Simulation summary

SnPtS4, nanosheet, on the lattice of SnPtSe4 / PBE / EA: 4.88 eV
BiSbSe3, nanosheet / PBE (remark: doubtful) / EA: 4.97 eV
SnS (tin monosulfide), nanosheet, -0.75% biaxial strain in its plane / HSE03 / EA: 2.96 eV
SnGeSb4Te8, nanosheet, +2% uniaxial strain along a shortest lattice vector / HSE03 / EA: 4.38 eV
As4Se4BrClI2, nanosheet, +1.5% uniaxial strain along a shortest lattice vector / PBEsol (remark: doubtful: the k-points may have missed a band edge, or a crossing of bands) / EA: 4.19 eV
SnS2, sheet, +1.5% biaxial strain in its plane / LDA / EA: 5.48 eV
TlI, sheet / LDA / EA: 2.84 eV
WMoS2Se2, nanosheet / revTPSS / EA: 4.04 eV
WTe2 (tungsten ditelluride), nanosheet / PBE / EA: 3.63 eV
SnMgO2, nanosheet / PBE / EA: 2.81 eV
WMoS4, nanosheet / HSEsol (remark: doubtful: the step to a band edge, which was taken from another method's bands, may not hold here) / EA: 5.83 eV
PbSe (lead selenide), nanosheet / rSCAN / EA: 3.03 eV